Calculated properties

Ca4Te3Se (P-4m2)
functional: HSE
calculated lowest direct bandgap: 3.23 eV

TmCu3S3 (R-3)
functional: HSE
remark: 4f levels left out
calculated lowest direct bandgap: 2.53 eV

MgBeS2 (Pna21)
functional: HSE
calculated lowest direct bandgap: 5.24 eV
density: 2.23 g/cm3
decomposition energy ΔEd (compound minus competing phases): 50 meV/atom

Rb2SiAs2 (Ibam)
functional: HSE
calculated lowest direct bandgap: 2.02 eV
density: 3.54 g/cm3
decomposition energy ΔEd (compound minus competing phases): -104 meV/atom

Bi3AsTe6 (R3m)
functional: HSE
calculated lowest direct bandgap: 0.68 eV

CuN2P (I-42d)
functional: r2SCANh
calculated lowest direct bandgap: 3.31 eV
density: 5.34 g/cm3
decomposition energy ΔEd (compound minus competing phases): -18 meV/atom

ordered In0.5Al0.5N (Pna2_1)
functional: r2SCANh
calculated lowest direct bandgap: 2.75 eV
calculated band gap with SOC: 2.74 eV
density: 5.59 g/cm3
decomposition energy ΔEd (compound minus competing phases): 14 meV/atom
experiment: In0.5Al0.5N (alloy, wurtzite, P63mc): optical gap 2.56 eV (film, sputtered on sapphire, degenerate n-type 10^20-10^21 cm-3, Burstein-Moss shifted)

Be3F9KZn (P-6c2)
functional: HSE
calculated lowest direct bandgap: 8.84 eV

double perovskite Ba2CaO6Te
functional: r2SCANh
calculated lowest direct bandgap: 5.22 eV
calculated band gap with SOC: 5.22 eV
density: 6.06 g/cm3
decomposition energy ΔEd (compound minus competing phases): -95 meV/atom
experiment: density 6.04 g/cm³ (perovskite-type, X-ray density)

Ca3MoO6 (R-3)
functional: r2SCANh
calculated lowest direct bandgap: 3.84 eV
calculated band gap with SOC: 3.83 eV
density: 3.78 g/cm3
decomposition energy ΔEd (compound minus competing phases): 2 meV/atom

BiO6PtSb (P-31c)
functional: HSE
calculated lowest direct bandgap: 2.90 eV

Cd2MgS3 (Cmc2_1)
functional: HSE
calculated lowest direct bandgap: 2.99 eV
calculated band gap with SOC: 2.96 eV